An H atom (neighbours Zn at 1.63 Å (which has 2 O), Ga at 1.77 Å (4 O); nearest O at 2.38 and 2.54 Å) at an O vacancy with one H 2.1 Å away (charge 0; as H on metal; the missing O was bonded to 1 In, 1 Ga and 2 Zn; the metals nearest to the vacant site are Zn at 1.6 Å, Zn at 1.9 Å, In at 2.2 Å, Ga at 3.0 Å and Ga at 3.5 Å) in amorphous phase of In-Ga-Zn-O with 1:1:2 cation stoichiometry was studied in r2SCAN (remark: not checked against measurements; a learned potential made the glass; it may ionize in a larger cell; this form is never the stable one in HSE06), where its ¹H isotropic hyperfine coupling constant equals 92.5 MHz, its ¹H hyperfine interaction along the principal axis of weakest coupling equals 89.7 MHz, its ¹H hyperfine coupling tensor principal component (intermediate in magnitude) equals 90.1 MHz and its ¹H hyperfine interaction along the principal axis of strongest coupling equals 97.8 MHz.
Within rev-vdW-DF2, an antiparallel PbBr₂ bilayer (CdI₂ structure type) for the AbC AcB-to-AbC BaC sliding transition (site order: bottom to top, uppercase = anion) (remark: not checked against measurements; sensitive to the choice of valence shells) is found to have an E_b of 10.82 meV/Å², an interlayer sliding barrier of 20.31 meV per unit cell, a sliding barrier per area ΔE/A of 1.225 meV/Å² and a peak shear stress between the layers of 250 MPa.
Within LAK on r2SCAN geometries, an O atom (bonded to 1 In and 3 Zn; 3.73 Å from the defect) at interstitial H (charge -1; as H on metal; nearest metals Zn at 1.7 Å, Zn at 1.7 Å, Zn at 1.9 Å, Zn at 3.1 Å and Zn at 3.2 Å) in amorphous In-Zn oxide (In:Zn = 1:5) (remark: such values missed their lab check; a learned potential made the glass; usually not the lowest form at this charge; the sign means little, as η is near 1) is found to have an electric quadrupole coupling constant C_Q of the O-17 nucleus of 0.94 MHz.
An S atom (in a molecule with no bond to the surface; bonded to H and C; accepting an H bond from O, donating an H bond to O) of intact adsorbed PhSH on hydroxylated α-Al2O3(0001), with 15.3 bridging OH per nm² (coverage 0.73 per nm²) was studied in HSE06 ΔSCF on r2SCAN+rVV10 geometries (remark: not checked against measurements), where its core-level S 2p3/2 binding-energy shift (relative to S bonded to H and C in gaseous PhSH) equals -1.48 eV.
A Zn atom (neighbours O at 1.97, 1.99, 2.27 and 2.29 Å; H at 1.64 Å; nearest metal Ga at 2.87 Å; 1.64 Å from the defect) at interstitial H (charge -1; as H on metal; nearest metals Zn at 1.6 Å, Zn at 1.7 Å, In at 2.9 Å, In at 2.9 Å and Zn at 3.0 Å) in amorphous phase of In-Ga-Zn-O with 1:1:4 cation stoichiometry was studied in HSE06 on r2SCAN geometries (remark: such values missed their lab check; a learned potential made the glass; usually not the lowest form at this charge; the sign means little, as η is near 1), where its C_Q (e²qQ/h) of ⁶⁷Zn equals 21.4 MHz and its quadrupole asymmetry parameter η equals 1.
Within ωB97M-V/SMD//B3LYP-D4, aqueous Si-Si bond cleavage of Si(OH)F-Si by HF plus H₃O⁺, ten-atom silicon cage capped with H, edge site, as on the (100) face (cluster model) (explicit solvation by 3 extra waters, 1 molar etchant in preassociated form, associative channel, distinct from the lowest channel identified) (remark: this method missed its lab check) is found to have an activation free energy at 25 °C (largest rise from the reactants or any earlier minimum) of 83.0 kJ mol⁻¹.
Within HSE06, a substitutional Cd impurity in germanium-I (at the measured lattice, charge 0, spin 1, about C3v symmetry, nucleus: Ge with 4 Ge at 2.41 to 2.45 Å, 2.41 Å from the atom with the most spin, mean of 3 alike) (remark: probably depends on the cell's size; sensitive to the k-mesh; the isotropic part lacks core polarization) is found to have an isotropic hyperfine coupling A_iso of the ⁷³Ge nucleus of 1.43 MHz and a ⁷³Ge anisotropic hf coupling A_aniso (A∥ = A_iso + 2A_aniso) of -0.31 MHz.
A complex of N on the O site and Na on the Mg site in B1 magnesia (charge +4, Cs symmetry, local vibrational mode: the 3rd highest of 3) was studied in r2SCAN, where its fraction of the mode's kinetic energy localized on the defect's N atom equals 0.54, its proportion of the vibrational mode's kinetic energy carried by an O neighbour 1.43 Å away from the N of the defect (greater share of 2 such neighbours) equals 0.08, its fraction of the mode's kinetic energy on an O atom 1.43 Å from the defect's N (smaller fraction of 2 such atoms) equals 0.08, its fraction of the mode's kinetic energy on one O atom 1.47 Å from the defect N atom equals 0.08, its greater of the fractional contributions to the mode kinetic energy from the 2 Mg neighbours 2.16 Å away from the N of the defect equals 0.02 and its mode KE fraction on one Mg at 2.16 Å from defect N (lower of 2 values) equals 0.02.
Within HSE06 on r2SCAN geometries, a Ga atom (neighbours O at 1.82, 1.84, 1.87 and 1.93 Å; nearest metal Ga at 3.03 Å; 3.8 Å from the defect) at an O vacancy holding one H (charge 0; as H on metal; the missing O was bonded to 3 Ga; nearest metals Ga at 1.8 Å, Ga at 1.9 Å, Ga at 2.5 Å, Ga at 3.0 Å and Zn at 3.0 Å) in amorphous Ga-Zn oxide (Ga:Zn = 5:1) (remark: not checked against measurements; a learned potential made the glass; this method's Ga and In couplings were 30 to 70% too small in two measured radicals; the isotropic part lacks core polarization; this form is never the stable one in HSE06) is found to have a ⁶⁹Ga isotropic HFC constant of -29.5 MHz, a gallium-69 principal hyperfine value of least magnitude of -26.9 MHz, an intermediate-magnitude ⁶⁹Ga A-tensor principal component of -30.3 MHz and a ⁶⁹Ga hyperfine coupling A_zz (largest-magnitude principal value) of -31.2 MHz.
An O atom (neighbours Zn at 1.89 Å (which has 4 O), Zn at 2.01 Å (4 O), In at 2.07 Å (5 O)) in low-density non-crystalline InGaZnO₄ (mass density 4.75 g/cm³) (defect-free quenched configuration #7, spectral broadening 1 eV, measured ZnO peak used as the energy calibration standard) was studied in LAK with a full core hole on r2SCAN geometries (remark: such values missed their lab check; a learned potential made the glass), where its X-ray absorption onset E_onset at the O K edge (0.25 Mb criterion) equals 531.03 eV, its centre of gravity of the oxygen K-edge X-ray absorption spectrum over 528–548 eV equals 538.27 eV, its location of the 1st of 2 maxima in the O K-edge absorption cross-section equals 534.1 eV and its energy of the 2nd of 2 peaks in the O K-edge XANES equals 541.3 eV.
Within r2SCAN on r2SCAN+rVV10 geometries, a Mo atom (bonded to 4 N, and to O and Ru of the surface) of intact adsorbed Mo(NtBu)2(NMe2)2 on Ru(0001)-(2×2) with 0.25 ML of O in hcp sites (coverage 0.57 × 10¹⁴ cm⁻²) is found to have a Bader charge on Mo in the ground state of 2.13 e, a final-state partial charge on Mo from Bader analysis, including the charge of the core hole of 1.67 e and an adsorbate Bader electron gain in the core-hole state (overstates charge transfer) of 1.11.
Pbcn-phase Hf₀.₇₅Zr₀.₂₅O₂ with Si substituting 3.12% of the cations (fully relaxed, single Hf₂₃Zr₈SiO₆₄ SQS) was studied in r2SCAN (remark: not checked against measurements), where its shortest pseudocubic lattice parameter equals 4.907 Å, its intermediate pseudo-cubic cell parameter equals 5.196 Å and its largest pseudocubic lattice parameter equals 5.703 Å.
Ni(CH₂CHCH₂)₂ on CH₃-precovered (6.7 nm⁻²) Ni-terminated δ-Ni₂Si(100), b<a<c (1.05 nm² surface supercell) was studied in rev-vdW-DF2, where its length of the longest Ni-C bond within the adsorbed species equals 2.02 Å and its longest carbon-carbon bond length in the adsorbate equals 1.42 Å.
the first transition state in the aqueous cleavage of the Mo-O bond of MoO2(OH)-OMoO2OH (a cluster model of MoO3) by HF2⁻ (no further explicit waters, etchant at 1 mol/L, a path on which the metal first binds the new group; at this point: Mo-F forms) was studied in ωB97M-V/SMD//B3LYP-D4, where its WBI of the Mo–O bond to the leaving group equals 0.76, its IAO charge on the central Mo atom equals 1.94 e, its IAO charge q(O) of the leaving atom equals -0.81 e and its Mo-F Wiberg bond order (forming bond) equals 0.06.
A complex of In on the Ga site and a native O interstitial in β-gallium(III) oxide (charge -1, spin 1/2, on the Ga site with 6 O at a mean 2.00 Å, about C1 symmetry, nucleus: O with 3 Ga at 1.80 to 1.97 Å, 4.54 Å from the atom with the most spin) was studied in DD-PBE0 on HSE06 geometries (remark: this charge is never the stable one), where its ¹⁷O hyperfine coupling (A_xx + A_yy + A_zz)/3 equals -7.90 MHz, its electron–nuclear dipolar coupling constant T for ¹⁷O (A∥ = A_iso + 2T) equals -2.65 MHz, its quadrupolar coupling constant χ of oxygen-17 equals 6.40 MHz and its atomic spin population (Voronoi partitioning) equals 0.014 electrons.
[Mn(C₃H₄N₂)₂(H₂O)₄]²⁺ in aqueous solution (octahedral, sextet, ligand bound by 2 ring N, protonated at ring N ×2; ligand, in any protonation state: imidazole) was studied in B3LYP-D4/C-PCM with no outer waters, where its d(Mn–N_ring) equals 2.187 Å, its shortest Mn–O(aqua) bond length equals 2.253 Å and its longest Mn–O(aqua) distance equals 2.268 Å.
A complex of Zr on the Y site and a H interstitial defect in bixbyite yttria (charge -1, C1 symmetry, local vibrational mode: the 3rd highest of 3) was studied in HSE06 at r2SCAN's lattice, where its ν_harm equals 956 cm⁻¹.
Within r2SCAN+rVV10, a gain peak (mostly the C-H stretch of CH bonded to two C and Ru) in the infrared difference spectrum (after less before, reacting groups only, field normal to the surface, 20 cm-1 line width) of the step RuCp2 → Ru(C5H5)* + C5H5* on Mo(110) (clean) (1.1 nm² supercell) (remark: such values missed their lab check in r2SCAN+rVV10; the product may have lower forms) is found to have a ν̃_harm of 3238 cm⁻¹.
The band of the Si-N stretch of NH bonded to Mo and Si (mixed with the Mo-N stretch of NH bonded to Mo and Si; the lower in wavenumber of 2 such; one mode per cell) at the reacting site after the step N-H* + MoO2Cl2 → N-MoO2Cl* + HCl on 2×1-reconstructed (100) face of silicon with each row consisting of identically oriented NH₂–Si–Si–H dimers (1.2 nm² supercell) was studied in r2SCAN+rVV10 (remark: the product may have lower forms), where its ν̃_harm equals 589 cm⁻¹ and its ν̃_harm with H replaced by ²H equals 584 cm⁻¹.
Within r2SCAN+rVV10, wz-AlN:Be,Hf with 12.5% Be and 12.5% Hf as percentages of all cation sites (stress-free, single Al₃₆Be₆Hf₆N₄₈ special quasirandom structure, collective polarization reversal through the hexagonal-BN-like intermediate) (remark: not checked against measurements) is found to have a ferroelectric switching barrier of 168.1 meV per formula unit, an energy of the switched state relative to the initial state, with the dopant sites unchanged of -3.3 meV per formula unit and a P_s = ΔP/2 along the c axis of 121.8 μC cm⁻².
One impact of a neutral 5 eV H atom on reconstructed bare β-Si₃N₄(0001) (perpendicular impact, aimed 1.78 Å laterally from a N atom 0.8 Å beneath the top and 0.46 Å from a Si atom 1.9 Å beneath the top, 0 K slab, at the instant of greatest force on the projectile) was studied in RPBE on r2SCAN geometries (remark: not checked against measurements; one trajectory, not a mean), where its potential energy relative to the slab at rest and the projectile at infinity equals 4.33 eV.
Within rev-vdW-DF2//r2SCAN+rVV10, the etch step (*CH2)SiF(CH3)2 + HF(g) + H2O(g) → *CH3 + H2O(g) + SiF2(CH3)2(g) (HF breaking the last Si-C back bond, with H2O as the proton's relay) on (101)-oriented α-cristobalite SiO₂ with 4.9 single surface silanol groups per square nanometer (1.63 nm² supercell) (remark: not checked against measurements) is found to have an energy of co-adsorption of both molecules prior to reaction (exothermic negative) of -1.28 eV, a relative energy of the separated products (separated reactants = 0) of -1.04 eV, a reaction energy from separated reactants to separated products at the most favorable site found of -1.10 eV, a reaction energy from separated reactants to adsorbed products of -2.05 eV and an energy required to desorb both gaseous products of 1.01 eV.
Within ωB97X-D3(BJ), gaseous Hf(iPr)(NMe2)3⁺ (doublet, cation of: tris(dimethylamido)(isopropyl)hafnium) is found to have a Hf partial atomic charge (Hirshfeld) of 0.71 e, a total Hirshfeld charge of the CH(CH₃)₂ moiety of 0.38 e, a Hirshfeld charge on each NMe2 ligand of -0.02 e, a Hirshfeld spin population on the Hf atom of 0.14, an iPr Hirshfeld spin of 0.83 and a ρ_spin(Hirshfeld) per NMe₂ ligand of 0.01.
Within HSE06 on r2SCAN geometries, a Ga atom (bonded to 4 O; 3.91 Å from the defect) (the higher in coupling of 2 such) at an O vacancy (charge +2; the missing O was bonded to 3 Ga; nearest metals Ga at 1.9 Å, Ga at 1.9 Å, Ga at 2.0 Å, Ga at 3.5 Å and Ga at 3.6 Å) in amorphous In-Ga mixed oxide with a molar In-to-Ga ratio of 1:5 (remark: such values missed their lab check; a learned potential made the glass; the sign means little, as η is near 1) is found to have a C_Q(⁷¹Ga) of -14.3 MHz.